Calculated properties

DFT (PBEsol) run on monoclinic Ga2In5As7 in Cm, Sn replacing Ga (site 1 of 2), 1-in-6 replacement (remark: doubtful) finished: substitution energy E_sub = 0.54 eV
HSE06 hybrid DFT run on trigonal Al4PAsSb2(11-20) surface in P3m1, d_slab = 10.3 Å finished: EA = 3.72 eV